At the PBEsol + transition-state theory with r2SCAN vibrations level, Mo<sub>i</sub> in tetragonal Mo<sub>5</sub>Si<sub>3</sub> (I4/mcm) (remark: the same calculation in r2SCAN missed its lab check on diffusion in compounds; its lowest form is Mo on Si's site plus Si interstitial) shows a log10 of the defect's own diffusion coefficient in cm²/s at 300 °C (in the basal plane) of -13.5.

According to GGA-PBEsol, the band of the bend of SiH bonded to C and two Si (the 3rd highest in wavenumber of 3 such; one mode per cell) at the reacting site after the step Si2H6(g) → Si2H5* + H* (at the two atoms of one dimer (bare Si and bare C)) on clean Si(001)-2×1 (2.4 nm² cell) (remark: not checked against measurements; the product may have lower forms; rough, from few k-points) has an infrared intensity (per cell, summed over both in-plane directions) of 210 km/mol.

According to r2SCAN on r2SCAN+rVV10 geometries, one NH3 molecule in hydrogenated amorphous silicon, with 10% H (modelled as H12Si108) (at one cell's bottleneck, in a ring of 17 Si atoms, centred 0.81 Å from the nearest atom of the undisturbed glass, closest contact H to H 1.64 Å) (remark: not checked against measurements; a learned potential made the glass; for the intact gas, which may also react with the glass) has a barrier to permeation (highest point of the easiest path through the glass, relative to the free gas) of 1.30 eV and a barrier to diffusion (highest point of the easiest path through the glass, relative to the lowest site) of 2.27 eV.

According to HSE, Zr<sub>Al</sub> in zinc-blende AlP (remark: this method missed its lab check on levels) has a zero phonon line (hole capture at charge 0) of 1.83 eV, a relaxation energy (hole capture at charge 0) of 0.14 eV, a mean phonon energy (hole capture at charge 0) of 49 meV, a lower bound on the Huang Rhys factor (hole capture at charge 0) of 2.9, a classical barrier to nonradiative capture (hole capture at charge 0) of 4.92 eV and an emission peak if radiative (hole capture at charge 0) of 1.69 eV.

At the r2SCAN+rVV10 level, the reaction Zr-O + HCl → Zr-Cl + H-O of one molecule with one Zr-O bond in amorphous ZrO2 (at one 2.18 Å bond picked as typical, with the attacked Zr bonded to 7 O, and the leaving O to 3 Zr at angles of 102° and 103° to the bond, in the product) (remark: a learned potential made the glass; other bonds change too; the molecule splits at another bond first; the attacked bond doesn't fully break) shows a Bader charge of the attacked Zr of 2.65 e, a Bader charge of the leaving O of -1.33 e, a Bader charge of the molecule's Cl of -0.74 e and a Bader charge of the transferred H of 0.64 e.

According to ωB97M-V//ωB97X-D3(BJ), the breakup of the free negative ion ZnFCl⁻ into ZnCl⁻ and F fragments (remark: not checked against measurements) has a dissociation energy at 0 K of 4.01 eV.

According to HSE06 on r2SCAN geometries, the metal atom (of those within 4 Å) whose 1s level changes most at an O vacancy (charge +2) in amorphous gallium zinc oxide with an atomic Ga:Zn ratio of 1:5 (remark: such values missed their lab check; a learned potential made the glass; some sites include a lasting rearrangement of the glass) has a size of the quadrupole coupling C_Q of ⁶⁷Zn (mean over 7 sites where that is Zn) of 50.0 MHz, a size of the quadrupole coupling C_Q of ⁶⁷Zn (lowest of 7 sites where that is Zn) of 29.0 MHz, a size of the quadrupole coupling C_Q of ⁶⁷Zn (highest of 7 sites where that is Zn) of 58.4 MHz and a scatter (1σ) of the size of the quadrupole coupling C_Q of ⁶⁷Zn (over 7 sites where that is Zn) of 9.6 MHz.

At the r²SCAN level, C11b WSi<sub>2</sub> with Ru substituted on W sites at the (112)[1-10] symmetric tilt grain boundary (solute coverage of one atom per 0.82 nm²) (remark: not checked against measurements) shows a Rice-Wang change in the work of separation per solute atom (negative if embrittling) (solute at its most stable site on either fracture surface) of -1.06 eV, a change in the work of separation per area (solute at its most stable site on either fracture surface) of -0.21 J/m² and a free-surface segregation energy from a substitutional site in bulk WSi2 (negative if bound) (solute at its most stable site on either fracture surface) of -1.53 eV.

At the transition-state theory on r2SCAN+rVV10 level, the reaction Ru(dmbd)(CO)3 → Ru(dmbd)(CO)2* + CO (Ru(dmbd)(CO)3 = tricarbonyl(2,3-dimethylbutadiene)ruthenium) on amorphous Al<sub>2</sub>O<sub>3</sub> film surface with an areal OH density of 7.2/nm² (10 Pa gas pressure, 1.11 nm² cell) (remark: this method missed its lab check on sticking probabilities; one patch of a glass that a learned potential made; the slab has a lower form) shows a log10 of the net rate per site in s⁻¹, ignoring competing reactions (150 °C) of -9.2, a log10 of the net rate per site in s⁻¹, ignoring competing reactions (250 °C) of -7.8, a log10 of the net rate per site in s⁻¹, ignoring competing reactions (350 °C) of -6.8 and a log10 of the net rate per site in s⁻¹, ignoring competing reactions (450 °C) of -6.0.

At the r²SCAN level, ZnO (P63mc) with Zr on 2.08% of the Zn sites (8.8×10²⁰ cm⁻³) (periodic array of neutral dopants, at the undoped r2SCAN lattice, no spin-orbit coupling) (remark: the same calculation in HSE06 missed its lab check) shows a computed change in the band gap on doping (between the host-like band edges) of -0.021 eV.

At the rev-vdW-DF2 level, the reaction Al(C2H5)(EtCp)* → Al(EtCp)* + C2H5* on Al/Ir-terminated IrAl(110) (remark: this method puts whole depositions too far uphill) shows a reaction energy (each species adsorbed separately) of 0.22 eV.

According to transition-state theory on HSE06-D3(BJ)//r2SCAN+rVV10, the reaction HfCl4 → HfCl3* + Cl* at a full inhibitor layer of (dimethylamino)trimethylsilane (bound by SiMe3(NMe2) + H* → SiC3H9* + C2H7N; 2.8 per nm²) on Cu<sub>2</sub>O(100) with bridging OH at an areal density of 5.6/nm², standing in for copper's native oxide (10 Pa gas pressure, 1.43 nm² cell) (remark: not checked against measurements; with estimated vibrations) has a Arrhenius activation energy of the reaction from the adsorbed state (250 °C) of 1.05 eV, a log10 of the rate constant of the reaction from the adsorbed state in s⁻¹ (250 °C) of 0.9 and a log10 of the reaction probability per collision (250 °C) of -11.9.

At the r2SCAN-D4//ωB97X-D3(BJ) level, gaseous Rh(acac)2 (name: bis(acetylacetonato)rhodium) (remark: not checked against measurements) shows a vertical ionization energy of 7.08 eV, a vertical electron affinity of 1.51 eV, an adiabatic electron affinity of 1.54 eV and an anion vertical detachment energy of 1.58 eV.

According to r2SCAN+rVV10, a free-standing (011) film of 8 cation layers cut from polar orthorhombic (Pca21) HfO2 (polar axis c, at -3% biaxial strain, with 1 × (OH⁻ added on the positive face and H⁺ added on the negative face) per 35 Å² cell) (remark: the same calculation in HSE06 missed its lab check; it may have no barrier to the lower form; sensitive to the arrangement of H; only metastable; the k-mesh can miss a band edge) has an ionisation energy (from the bulk band edge, polarization's positive face) of 7.20 eV and an ionisation energy (from the bulk band edge, polarization's negative face) of 6.52 eV.

At the transition-state theory with Eckart tunneling on PW6B95-D3(BJ)//ωB97X-D3(BJ) level, the gas-phase ligand exchange SiF4 + AlH3 → SiHF3 + AlH2F (remark: not checked against measurements; overstated, as the saddle lies below the reactants) shows a log10 of the rate constant in cm³ molecule⁻¹ s⁻¹ (100 °C, high-pressure limit) of -11.6, a log10 of the rate constant in cm³ molecule⁻¹ s⁻¹ (200 °C, high-pressure limit) of -11.8, a log10 of the rate constant in cm³ molecule⁻¹ s⁻¹ (300 °C, high-pressure limit) of -12.0 and a log10 of the rate constant in cm³ molecule⁻¹ s⁻¹ (400 °C, high-pressure limit) of -12.0.

At the rev-vdW-DF2//r2SCAN+rVV10 level, the reaction Al* + 3 F* + 2 HI(g) → Al vacancy + AlFI2(g) + 2 HF(g) at a top Al atom (originally bonded to 5 F) on amorphous AlF3 (1.39 nm² cell) (remark: r2SCAN+rVV10 missed its lab check on which materials etch; one site of one small amorphous model) shows an overall reaction energy per atom removed of 4.37 eV.

At the r2SCAN+SOC + a Boltzmann size-effect model level, alpha-MoSi2 (I4/mmm) (averaged over orientations, single crystal with fully diffuse surfaces) (remark: not checked against measurements; its bulk resistivity comes from a calculation that missed its lab check) shows a square-wire resistivity at 295 K (5 nm wide) of 140 μΩ cm, a square-wire resistivity at 295 K (10 nm wide) of 78.0 μΩ cm, a square-wire resistivity at 295 K (20 nm wide) of 46.8 μΩ cm and a square-wire resistivity at 295 K (50 nm wide) of 27.8 μΩ cm.

At the optB86b-vdW level, a parallel MoS<sub>2</sub> bilayer at 50% of the in-plane displacement from AbA BcB to AbA CaC (anion sites in capitals, lowest plane first, at a biaxial strain of -1%) (remark: not checked against measurements; sensitive to the choice of valence shells) shows an energy relative to AbA BcB stacking of 14.78 meV per unit cell and an interlayer spacing between the facing atomic planes of 3.171 Å.

According to ωB97X-D3(BJ), the NbCl<sub>5</sub>···SiCl<sub>2</sub> reactant complex on the gas-phase insertion pathway to Nb(SiCl<sub>3</sub>)Cl<sub>4</sub> (calculated as a singlet) has an entropy at 298 K and 1 bar relative to the separated reactants of -165.4 J/(mol K), a Nb-Cl distance (additional bond between the two reactants) of 2.54 Å, a Nb-Cl Mayer bond order (additional bond between the two reactants) of 0.61 and a total Hirshfeld charge on the first reactant's atoms of 0.07 e.

According to ωB97M-V//ωB97X-D3(BJ), gaseous NiBr(NH2) (name: amidobromonickel) (remark: not checked against measurements) has a vertical electron affinity of 2.04 eV, an adiabatic electron affinity of 2.10 eV and an anion vertical detachment energy of 2.13 eV.

At the B3LYP-D4/C-PCM with no outer waters level, [Zr(C<sub>2</sub>F<sub>3</sub>O<sub>2</sub>)(OH)<sub>3</sub>(H<sub>2</sub>O)<sub>2</sub>] in aqueous solution (distorted octahedral, singlet, ligand bound by 1 carboxyl O; ligand, in any protonation state: trifluoroacetate) shows a highest harmonic wavenumber of 3838 cm-1.

According to ωB97M-V/SMD//B3LYP-D4 with 12 explicit outer waters, the aqueous half-reaction [Fe(NH3)(H2O)5]³⁺ + e⁻ ⇌ [Fe(NH3)(H2O)5]²⁺ (remark: the method's mean absolute error on like measurements is 0.19 V) has a standard reduction potential vs SHE of 1.04 V.

At the HSE level, a nearest-neighbor Zn<sub>In</sub>–H<sub>i</sub> pair in bixbyite In<sub>2</sub>O<sub>3</sub> (Ia-3) (charge +1, spin 1/2, on the In site with 6 O at a mean 2.19 Å, about C1 symmetry, nucleus: In with 6 O at 2.15 to 2.26 Å, 2.26 Å from the atom with the most spin) shows a quadrupole coupling eQVzz/h of ¹¹⁵In of 171 MHz, a field-gradient asymmetry η of 0.30, a net spin on the atom (in its Voronoi cell) of -0.005 electrons, a net s spin on the atom (in its PAW sphere) of -0.003 electrons, a net p spin on the atom (in its PAW sphere) of -0.004 electrons and a net d spin on the atom (in its PAW sphere) of -0.001 electrons.

At the r2SCAN + Boltzmann transport with a constant relaxation time level, orthorhombic YRhGe (Pnma) (after r2SCAN structural relaxation, unit cell with b < a < c) (remark: this method missed its lab check on Hall coefficients for a constant mean free path) shows an ordinary weak-field Hall coefficient at 295 K (negative if electron-like) (field along a) of 2.65 ×10⁻¹⁰ m³/C, an ordinary weak-field Hall coefficient at 295 K (negative if electron-like) (field along b) of 2.27 ×10⁻¹⁰ m³/C, an ordinary weak-field Hall coefficient at 295 K (negative if electron-like) (field along c) of -2.94 ×10⁻¹⁰ m³/C and an ordinary weak-field Hall coefficient at 295 K (negative if electron-like) (averaged over directions) of 0.661 ×10⁻¹⁰ m³/C.